Computed values

rhombohedral V2TiC2 [R-3m, No. 166] was studied in DFT (PBEsol), where its E_form equals -0.70 eV per atom.